DFT results

Within r²SCAN, a neutral Zr vacancy in Zr5Sn3P (space group P63/mcm) (site 4d at 1/3 2/3 0, Zr-rich) is found to have an unrelaxed formation energy E_f of 2.84 eV and a Δμ_tot of 0.0 μB.

Within r²SCAN, a v_In⁰ center in Au1 In1 Sr1 (space group No. 62) (In-rich) is found to have an unrelaxed formation energy E_f of 1.69 eV.

A neutral N vacancy in Hf5N2 (space group C2/c) (N-rich) was studied in r²SCAN, where its unrelaxed formation energy E_f equals 4.09 eV.

A v_O⁰ center in pyrochlore-type lanthanum zirconium oxide (site 48f at 0.42 0.12 0.12, O-rich) was studied in r²SCAN, where its unrelaxed formation energy E_f equals 6.93 eV and its Δμ_tot equals 0.0 μB.

A v_Y⁰ center in Y2WO6 (yttrium oxytungstate) (space group No. 13) (site 4g at 0.3 0.31 0.92, Y-rich) was studied in r²SCAN, where its unrelaxed formation energy E_f equals 15.97 eV and its Δμ_tot equals 1 μB.

A neutral Pd vacancy in Ba2Pd2Al3 (space group C2/m) (Pd-rich) was studied in r²SCAN, where its unrelaxed formation energy E_f equals 2.59 eV and its Δμ_tot equals 0.0 μB.

Within r2SCAN+rVV10, a v_Yb⁰ center in Bi2 Yb1 (space group No. 63) (Yb-rich) is found to have an unrelaxed formation energy E_f of 2.59 eV and a Δμ_tot of 0.0 μB.

Within r²SCAN, a v_Sn⁰ center in Nb1 Sn2 (space group No. 70) (site 16g at 0.12 0.12 0.54, Sn-rich) is found to have an unrelaxed formation energy E_f of 2.56 eV and a Δμ_tot of 0.0 μB.